With r2SCAN meta-GGA, we obtain for C-doped GaAlAs2 (P-4m2, 3.12% of As sites substituted, 6.8×10²⁰ cm⁻³) (ordered alloy, periodic array of neutral dopants, at the undoped r2SCAN lattice, no spin-orbit coupling) (remark: not checked against measurements) a VBM energy of the doped crystal relative to the pristine VBM, after alignment at the host cores of 0.043 eV, an unfolded spectral weight of the valence band maximum of 98 %, a percentage contribution of carbon to the valence band maximum (VBM) of 1.9 %, an energy shift of the bottom of the conduction band on doping, with the cores of the host atoms lined up of 0.012 eV, a retained spectral weight at the conduction band minimum (CBM) of 98 % and a proportion of the CBM wavefunction residing on C of 1.2 %.
Calculations on cubic BN (F-43m) with S on 3.12% of the N sites (2.7×10²¹ cm⁻³) (periodic array of neutral dopants, at the undoped r2SCAN lattice, no spin-orbit coupling) with HSE06 on r²SCAN geometries (remark: not checked against measurements) yield a VBM energy of the doped crystal relative to the pristine VBM, after alignment at the host cores of 0.018 eV, an unfolded spectral weight of the valence band maximum of 98 %, a percentage contribution of sulfur to the valence band maximum (VBM) of 4.2 %, an energy shift of the bottom of the conduction band on doping, with the cores of the host atoms lined up of -0.338 eV, a retained spectral weight at the conduction band minimum (CBM) of 98 % and a proportion of the CBM wavefunction residing on S of 7.4 %.
Calculations on heavily doped InGaZnO4 (R3m) in which 1.4×10²¹ antimony atoms per cm³ replace 11.1% of the gallium atoms (crystal with Ga and Zn in separate layers, periodic array of neutral dopants, at the undoped r2SCAN lattice, site symmetry m, no spin-orbit coupling) with LAK on r²SCAN geometries (remark: not checked against measurements; another form is close in energy, and other methods may prefer it) yield a VBM energy of the doped crystal relative to the pristine VBM, after alignment at the host cores of 0.001 eV, an unfolded spectral weight of the valence band maximum of 97 % and a percentage contribution of antimony to the valence band maximum (VBM) of 0.1 %.
Calculations on selenium-doped SiGe (F-43m) with a dopant concentration of 3.7×10²⁰ atoms/cm³ (1.56% of the silicon replaced) (ordered alloy, periodic array of neutral dopants, at the undoped r2SCAN lattice, site symmetry -43m, no spin-orbit coupling) with TASK on r²SCAN geometries (remark: not checked against measurements; its carriers are neither clearly free nor bound) yield a VBM energy of the doped crystal relative to the pristine VBM, after alignment at the host cores of -0.048 eV, an unfolded spectral weight of the valence band maximum of 98 % and a percentage contribution of selenium to the valence band maximum (VBM) of 0.9 %.
Calculations on AlP (F-43m) with Sn on 6.25% of the Al sites (1.5×10²¹ cm⁻³) (periodic array of neutral dopants, at the undoped r2SCAN lattice, no spin-orbit coupling) with HSE06 on r²SCAN geometries (remark: not checked against measurements) yield a VBM energy of the doped crystal relative to the pristine VBM, after alignment at the host cores of -0.080 eV, an unfolded spectral weight of the valence band maximum of 98 %, a percentage contribution of tin to the valence band maximum (VBM) of 1.7 %, an energy shift of the bottom of the conduction band on doping, with the cores of the host atoms lined up of -0.150 eV, a retained spectral weight at the conduction band minimum (CBM) of 99 % and a proportion of the CBM wavefunction residing on Sn of 7.9 %.
With TASK on r²SCAN geometries, we obtain for beryllium-doped GaP (F-43m) with a dopant concentration of 3.9×10²⁰ atoms/cm³ (1.56% of the gallium replaced) (periodic array of neutral dopants, at the undoped r2SCAN lattice, no spin-orbit coupling) (remark: not checked against measurements) a VBM energy of the doped crystal relative to the pristine VBM, after alignment at the host cores of 0.040 eV, an unfolded spectral weight of the valence band maximum of 99 %, a percentage contribution of beryllium to the valence band maximum (VBM) of 0.4 %, an energy shift of the bottom of the conduction band on doping, with the cores of the host atoms lined up of 0.030 eV, a retained spectral weight at the conduction band minimum (CBM) of 99 % and a proportion of the CBM wavefunction residing on Be of 0.2 %.
Calculations on the Fd-3m germanium host with zinc impurities at 3.12% occupancy of the Ge site (1.4×10²¹ cm⁻³) (periodic array of neutral dopants, at the undoped r2SCAN lattice, no spin-orbit coupling, conduction band edge taken at L) with TASK on r²SCAN geometries (remark: not checked against measurements) yield a VBM energy of the doped crystal relative to the pristine VBM, after alignment at the host cores of 0.356 eV, an unfolded spectral weight of the valence band maximum of 89 %, a percentage contribution of zinc to the valence band maximum (VBM) of 5.6 %, an energy shift of the bottom of the conduction band on doping, with the cores of the host atoms lined up of 0.193 eV, a retained spectral weight at the conduction band minimum (CBM) of 92 % and a proportion of the CBM wavefunction residing on Zn of 1.2 %.